First-principles data

NiIr2, (0001) thin film, around 13 Å thick, {111} surface in the parent cubic setting, substitutional Ru on the outermost Ir sites by LDA (VWN) (remark: doubtful) -> magnetic moment per atom 0.0 μB/atom